| compound | symmetry | system | functional | result |
|---|---|---|---|---|
| ZrNbSn2S8 | Pm | Ga substituting for Sn (site 2 of 2), 1 in 8 | HSE12s | density of states within about 0.4 eV of the Fermi level 0.158 states/eV per atom |
| Y₂Pt | No. 62 | substitutional Al impurity at the Pt site (AlPt), 1-in-8 replacement | r2SCAN+SOC | density of states within about 0.4 eV of the Fermi level 0.875 states/eV per atom |
| WAl₁₂ | No. 204 | substitutional Si impurity at the W site (SiW), 1-in-4 replacement | DFT (r2SCAN) | density of states within about 0.4 eV of the Fermi level 0.308 states/eV per atom |
| La2Pd4InAl | P-3m1 | Sn substituting for In, 1 in 4 | HSE12 | density of states within about 0.4 eV of the Fermi level 0.366 states/eV per atom |
| LaNi4Zn2 | I4/mmm | - | HISS | density of states within about 0.4 eV of the Fermi level 0.367 states/eV per atom |
| Ag₅Cu₃ | No. 25 | - | BEEF-vdW | density of states within about 0.4 eV of the Fermi level 0.271 states/eV per atom |
| Ta₈Cr | No. 139 | neutral Ta monovacancy (VTa) (8-fold site), 27-atom host supercell | hybrid DFT (HSE06) | density of states within about 0.4 eV of the Fermi level 0.979 states/eV per atom |
| Ti₂Ru₂NiAl | No. 156 | neutral Al on the Ti site (AlTi) (next to 3 Al, 3 Ni, 5 Ru and 3 Ti), 36-atom host supercell | hybrid DFT (HSE06) | density of states within about 0.4 eV of the Fermi level 0.543 states/eV per atom |
| CaAu₆Ge₂ | No. 123 | neutral Au monovacancy (VAu) (14-fold site), 36-atom host supercell | DFT (LDA) | density of states within about 0.4 eV of the Fermi level 0.325 states/eV per atom |
| Hf₃Zr₂CN₄ | No. 160 | neutral Hf monovacancy (VHf) (site 3 of 3), 30-atom host supercell | DFT (r2SCAN) | density of states within about 0.4 eV of the Fermi level 0.209 states/eV per atom |
| Pt8Te7Se | R3m | - | vdW-DF-cx | density of states within about 0.4 eV of the Fermi level 0.465 states/eV per atom |
| GdPtAl₄Ge₂ | No. 12 | - | HISS | density of states within about 0.4 eV of the Fermi level 0.151 states/eV per atom; spin polarisation near the Fermi level 10.62 %; largest spin moment on one atom 7.095 μB |
| HfZr₃O | No. 166 | - | optPBE-vdW | density of states within about 0.4 eV of the Fermi level 0.855 states/eV per atom |
| CaMg₆La | No. 187 | neutral Ca monovacancy (VCa), 48-atom host supercell | hybrid DFT (HSE06) | density of states within about 0.4 eV of the Fermi level 0.574 states/eV per atom |
| La₂CoGe₂ | No. 12 | - | r2SCAN+SOC | density of states within about 0.4 eV of the Fermi level 0.747 states/eV per atom |
| CaLa₂Zn₃ | No. 123 | neutral Zn on the La site (ZnLa), 24-atom host supercell | hybrid DFT (HSE06) | density of states within about 0.4 eV of the Fermi level 0.645 states/eV per atom |
| Ta₂Nb₅Rh | No. 139 | neutral Ta monovacancy (VTa), 32-atom host supercell | r2SCAN+SOC | density of states within about 0.4 eV of the Fermi level 0.880 states/eV per atom |
| MoOI₂Cl₂ | No. 1 | - | rev-vdW-DF2 | density of states within about 0.4 eV of the Fermi level 0.408 states/eV per atom |
| Sn₄BiTe₅ | No. 166 | - | DFT (r2SCAN) | density of states within about 0.4 eV of the Fermi level 0.443 states/eV per atom |
| Al₂NP | No. 115 | substitutional C impurity at the N site (CN), 1-in-8 replacement | DFT (r2SCAN) | density of states within about 0.4 eV of the Fermi level 0.184 states/eV per atom |
| Ir₂PdZn₄ | No. 139 | neutral native Pd interstitial (Pdᵢ), 28-atom host supercell | r2SCAN+D3(BJ)-ATM+SOC | density of states within about 0.4 eV of the Fermi level 0.273 states/eV per atom |
| SrYPt₂P₂ | No. 164 | neutral B in an interstitial position (Bᵢ), 24-atom host supercell | HISS | density of states within about 0.4 eV of the Fermi level 0.243 states/eV per atom |
| MgSc₂TaN₄ | No. 10 | substitutional Mo impurity at the Ta site (MoTa), 1-in-4 replacement | r2SCAN+SOC | density of states within about 0.4 eV of the Fermi level 0.166 states/eV per atom |
| ZrMoN2 | P-6m2 | S substituting for N (next to 3 Mo and 2 Zr), 1 in 16 | rMS-RPBEl | density of states within about 0.4 eV of the Fermi level 0.435 states/eV per atom |
| WIrRh₂ | No. 38 | - | HISS | density of states within about 0.4 eV of the Fermi level 0.481 states/eV per atom |
| RuNi₄ | No. 87 | neutral Ni monovacancy (VNi), 30-atom host supercell | r2SCAN+rVV10 | density of states within about 0.4 eV of the Fermi level 1.488 states/eV per atom |
| delta-Pd₂Al₃ | - | substitutional Pb impurity at the Pd site (PbPd), 8.33% Pb-doped | MS-B86bl | density of states within about 0.4 eV of the Fermi level 0.209 states/eV per atom |
| HfTa₂Nb₃N₆ | No. 187 | substitutional S impurity at the N site (SN) (next to 6 Nb), 1-in-24 replacement | DFT (LDA) | density of states within about 0.4 eV of the Fermi level 0.241 states/eV per atom |
| Y3InN2 | P63/mmc | Gd substituting for Y (6-fold site), 1 in 18 | HSE12 | density of states within about 0.4 eV of the Fermi level 0.260 states/eV per atom; spin polarisation near the Fermi level -0.10 %; net spin moment of the cell 7.432 μB; largest spin moment on one atom 7.020 μB |
| Ta₅WC₆ | No. 12 | substitutional Ge impurity at the C site (GeC) (next to 4 Ta and 2 W), 1-in-18 replacement | mBEEF | density of states within about 0.4 eV of the Fermi level 0.345 states/eV per atom |
| MgSc₂Au | No. 123 | neutral Mg on the Au site (MgAu), 32-atom host supercell | DFT (PBEsol) | density of states within about 0.4 eV of the Fermi level 0.795 states/eV per atom |
| Sr₂Zn₄AlSn₃ | No. 21 | substitutional Ga impurity at the Zn site (GaZn) (site 2 of 3), 1-in-12 replacement | r2SCAN+rVV10 | density of states within about 0.4 eV of the Fermi level 0.218 states/eV per atom |